Computed values

Within MACE-MPA-0 (machine-learned potential), the ScZr₃Ru₄ (10-10) surface [No. 166] (5.3 Å film) is found to have a surface energy σ of 2.09 J/m^2.
the AuSnAs (11-20) surface [No. 156] (5.9 Å film) was studied in DFT (PBEsol), where its surface energy σ equals 0.68 J/m^2.
Within r2SCAN meta-GGA, the CeNi₂P₂ (100) surface [No. 139] (3.9 Å film) (remark: doubtful: it includes the strain energy of another functional's geometry) is found to have a surface energy σ of 1.48 J/m^2.
the Ag₂GeTe₃ (010) surface [No. 36] (7.6 Å film) was studied in HSE06 hybrid DFT, where its surface energy σ equals 0.15 J/m^2.
the CaCuAs (11-20) surface [No. 187] (10.2 Å film) was studied in r2SCAN meta-GGA, where its surface energy σ equals 1.10 J/m^2.
the Pd₅Au₄Bi (110) surface [No. 123] (9.5 Å film) was studied in HISS (remark: doubtful: it includes the strain energy of another functional's geometry), where its surface energy σ equals 0.89 J/m^2.
The (001) surface of W3GaAl3Ge2 [C2] (13.3 Å film) was studied in r2SCAN+SOC (remark: doubtful: it includes the strain energy of another functional's geometry), where its surface energy σ equals 2.04 J/m^2.
Within HSE06 hybrid DFT, the Mg₂Cd₃STe₄ (100) surface [No. 44] (4.5 Å film) is found to have a surface energy σ of 0.23 J/m^2.
The (100) surface of NbFeNi2 [I4/mmm] (7.2 Å film) was studied in DFT (PBEsol), where its surface energy σ equals 2.73 J/m^2.
the NiAgAl₂ (110) surface [No. 123] (12.3 Å film) was studied in DFT-LDA (remark: doubtful: it includes the strain energy of another functional's geometry), where its surface energy σ equals 1.47 J/m^2.
the Sm₂O₂S (10-11) surface [No. 164] (5.9 Å film) was studied in PET-OMat-S (machine-learned potential), where its surface energy σ equals 1.38 J/m^2.
Within HSE06 hybrid DFT, the Pd₄Au₃Sn (100) surface [No. 139] (6.3 Å film) (remark: doubtful: it includes the strain energy of another functional's geometry) is found to have a surface energy σ of 1.12 J/m^2.
the Mg₄Zn₃ (0001) surface [No. 176] (9.2 Å film) was studied in PET-OMat-S (machine-learned potential), where its surface energy σ equals 0.52 J/m^2.
Within r2SCAN meta-GGA, the (10-10) surface of La2PdAl6 [P-3m1] (10.5 Å film) is found to have a surface energy σ of 0.93 J/m^2.
The (100) surface of AlAsO4 [P21] (13.3 Å film) was studied in DFT (PBEsol) (remark: doubtful: a missing or small moment may come from starting with too little spin, or none), where its surface energy σ equals 1.89 J/m^2.
The (11-20) surface of Ba2AuCuAs2 [P-6m2] (6.6 Å film) was studied in HSE06 hybrid DFT (remark: doubtful: it includes the strain energy of another functional's geometry), where its surface energy σ equals 0.70 J/m^2.